First-principles data

| compound | space group | method | E_form [eV/atom] |
|---|---|---|---|
| Ta₃Ti₂CN₄ | P6̄m2, #187 | r2SCAN | -1.19 |
| ThCr2Si2-type BaRh₂As₂ | - | TM | -0.85 |